Simulation summary

formula  case  method  remark  result
bimolecular gas-phase exchange In(C2H5)2Cl + Zn(C2H5)2 → In(C2H5)3 + Zn(C2H5)Cl  -  PBE0-D3(BJ)//ωB97X-D3(BJ)  not checked against measurements  reaction enthalpy at 298 K 5.9 kJ/mol
the gas-phase protolysis Al(CH3CH(CH3)O)(CH3)2 + HI → Al(CH3CH(CH3)O)(CH3)I + CH4  -  PW6B95-D3(BJ)//ωB97X-D3(BJ)  -  reaction enthalpy at 298 K -160.9 kJ/mol
bimolecular gas-phase exchange Zr(C2H5)F3 + Zn(C2H5)2 → Zr(C2H5)2F2 + Zn(C2H5)F  -  PW6B95-D3(BJ)//ωB97X-D3(BJ)  not checked against measurements  reaction enthalpy at 298 K 109.7 kJ/mol
gas-phase formation of InFI2 and HF from InF2I and HI by protonolysis  -  r2SCAN-D4//ωB97X-D3(BJ)  -  reaction enthalpy at 298 K -80.6 kJ/mol
gas-phase protolysis Si(CH3)3(N(CH3)2) + CH3C(O)OH → Si(CH3)2(N(CH3)2)(OC(CH3)(O)) + CH4  -  ωB97M-V//ωB97X-D3(BJ)  -  reaction enthalpy at 298 K -120.4 kJ/mol; Gibbs energy of reaction at 100 °C and 1 bar -106.8 kJ/mol; Gibbs energy of reaction at 200 °C and 1 bar -102.7 kJ/mol; Gibbs energy of reaction at 300 °C and 1 bar -98.5 kJ/mol; Gibbs energy of reaction at 400 °C and 1 bar -94.2 kJ/mol
gas-phase protolysis MoH2(EtCp)2 + HI → MoH2(EtCp)I + EtCpH  EtCpH: 1-ethylcyclopentadiene  ωB97M-V//ωB97X-D3(BJ)  this method missed its lab check on transition metals' reaction enthalpies  reaction enthalpy at 298 K 134.2 kJ/mol; Gibbs energy of reaction at 100 °C and 1 bar 110.5 kJ/mol; Gibbs energy of reaction at 200 °C and 1 bar 104.3 kJ/mol; Gibbs energy of reaction at 300 °C and 1 bar 98.4 kJ/mol; Gibbs energy of reaction at 400 °C and 1 bar 92.6 kJ/mol
vapor-phase oxidative addition (OA) step RhCl(PF3) + GeH4 → RhH(GeH3)Cl(PF3)  -  ωB97M-V//ωB97X-D3(BJ)  this method missed its lab check on transition metals' reaction enthalpies  reaction enthalpy at 298 K -159.3 kJ/mol; Gibbs energy of reaction at 100 °C and 1 bar -103.9 kJ/mol; Gibbs energy of reaction at 200 °C and 1 bar -88.8 kJ/mol; Gibbs energy of reaction at 300 °C and 1 bar -73.9 kJ/mol; Gibbs energy of reaction at 400 °C and 1 bar -59.1 kJ/mol
gas-phase formation of TiI4 and HF from TiFI3 and HI by protonolysis  -  r2SCAN-D4//ωB97X-D3(BJ)  the same calculation in ωB97M-V missed its lab check on transition metals' reaction enthalpies  reaction enthalpy at 298 K 37.4 kJ/mol
gas-phase formation of Zn(OH)2 and C2H6 from Zn(C2H5)(OH) and H2O by protonolysis  -  PBE0-D3(BJ)//ωB97X-D3(BJ)  -  reaction enthalpy at 298 K -47.2 kJ/mol
gas-phase formation of GeH2F2 and H2 from GeH3F and HF by protonolysis  -  PW6B95-D3(BJ)//ωB97X-D3(BJ)  -  reaction enthalpy at 298 K -61.3 kJ/mol
gas-phase protolysis Hf(N(CH3)2)4 + (CH3)3CNH2 → Hf((CH3)3CNH)(N(CH3)2)3 + HN(CH3)2  -  PBE0-D3(BJ)//ωB97X-D3(BJ)  the same calculation in ωB97M-V missed its lab check on transition metals' reaction enthalpies  reaction enthalpy at 298 K -1.7 kJ/mol
abstraction reaction SiCl(CH3)3 + NH2 → SiCl(CH2)(CH3)2 + NH3 in the gas phase  -  PW6B95-D3(BJ)//ωB97X-D3(BJ)  -  reaction enthalpy at 298 K -20.7 kJ/mol
gas-phase protolysis Co(Me-amd)2 + HCl → Co(Me-amd)Cl + HMe-amd  HMe-amd: N,N'-dimethylacetamidine, Me-amd: N,N'-dimethylacetamidinate  ωB97M-V//ωB97X-D3(BJ)  this method missed its lab check on transition metals' reaction enthalpies  reaction enthalpy at 298 K -38.1 kJ/mol; Gibbs energy of reaction at 100 °C and 1 bar -57.1 kJ/mol; Gibbs energy of reaction at 200 °C and 1 bar -62.6 kJ/mol; Gibbs energy of reaction at 300 °C and 1 bar -68.2 kJ/mol; Gibbs energy of reaction at 400 °C and 1 bar -73.7 kJ/mol
the gas-phase reaction MoOCl4 + SiF(OH)(OSiH3)2 → Mo(OSiF(OSiH3)2)(OH)Cl4  second reactant: a molecular model of a silanol beside a fluoride; surface modeled: silica  PW6B95-D3(BJ)//ωB97X-D3(BJ)  not checked against measurements  reaction enthalpy at 298 K 14.9 kJ/mol
abstraction reaction RhH(PF3)4 + CH3 → Rh(PF3)4 + CH4 in the gas phase  -  PBE0-D3(BJ)//ωB97X-D3(BJ)  the same calculation in ωB97M-V missed its lab check on transition metals' reaction enthalpies  reaction enthalpy at 298 K -117.5 kJ/mol
the gas-phase addition MoO2(acac)2 + Si2H6 → MoO(SiH3O)(SiH3)(acac)2  acac: acetylacetonate  r2SCAN-D4//ωB97X-D3(BJ)  not checked against measurements; a species has a lower, rearranged form  reaction enthalpy at 298 K -21.3 kJ/mol